Simulation summary

[TM] Mg3Y2Cu [R-3m], point defect Ag_Cu, 1 in 4: density of states N(E) averaged over approximately E_F ± 0.4 eV = 0.953 states/eV per atom
[N12] A15 Ti3Pt: density of states N(E) averaged over approximately E_F ± 0.4 eV = 1.260 states/eV per atom